DFT results

Formula; Space group; Case; Method; Remark; Result
Al2Na2SSe3; C2; -; r²SCAN; doubtful; hole mass (harmonic mean over directions) 1.541 m_e
TiZrS4; P-3m1; -1.5% equibiaxial strain in (0001); rev-vdW-DF2; -; "energy relative to the unstrained cell 4.923 meV/atom; mean in-plane stress, positive in tension -2.588 GPa"